| Compound | Symmetry | System | Theory | Remark | Result |
|---|---|---|---|---|---|
| zinc-blende gallium monoarsenide | - | under biaxial strain of -1.5% in the (001) plane | revPBE | - | E(ε) − E(0) 3.629 meV/atom; average in-plane stress (σ$_{xx}$ + σ$_{yy}$)/2 (tensile > 0) -1.619 GPa |
| SnSTe | F$\bar{4}$3m | - | GGA-PBEsol | - | Poisson's ratio from the Hill-averaged bulk and shear moduli 0.398; longitudinal sound velocity v$_{l}$ (polycrystalline) 2.866 km/s; isotropic aggregate V$_{S}$ 1.180 km/s; elastic Debye temperature θ$_{D}$ 131.0 K |
| WMo$_{3}$S$_{8}$ | Pmm2 | under biaxial strain of +3% in the (010) plane | rev-vdW-DF2 | - | volume 18.8 Å³/atom |
| In4GaAlAs5P | Cm | - | TPSS | doubtful: it includes the strain energy of another functional's geometry | formation energy per atom -0.26 eV/atom |